Computed values

crystal, space group, method, incompressibility [GPa]
PtHf2Ge2, C2/m, DFT-PBEsol, 165